DFT results

(0001) CuGeAsS surface [R3m] | the study of adsorption in BEEF-vdW (on RPBE's structures) | BEEF-vdW uncertainty in the adsorption energy of COOH 0.30 eV | BEEF-vdW error estimate for the adsorption energy of COOH relative to that of HCOO 0.15 eV | BEEF-vdW uncertainty in the adsorption energy of HCOO 0.33 eV
(011) In₃Ag₄Li surface [P1̄] | the study of adsorption in BEEF-vdW (on RPBE's structures) | BEEF-vdW uncertainty in the adsorption energy of COOH 0.25 eV
(010) ZnAu₃Sr₄ surface [Pmm2], slab: large | the study of adsorption in BEEF-vdW (on RPBE's structures) | BEEF-vdW uncertainty in the adsorption energy of COOH 0.28 eV | BEEF-vdW uncertainty in the adsorption energy of HCOO 0.35 eV | BEEF-vdW error estimate for the adsorption energy of COOH relative to that of HCOO 0.11 eV
(101) ZnFe surface [P4/mmm] | the study of adsorption in BEEF-vdW (on RPBE's structures) | BEEF-vdW uncertainty in the adsorption energy of COOH 0.19 eV | BEEF-vdW error estimate for the adsorption energy of COOH relative to that of HCOO 0.19 eV | BEEF-vdW uncertainty in the adsorption energy of HCOO 0.26 eV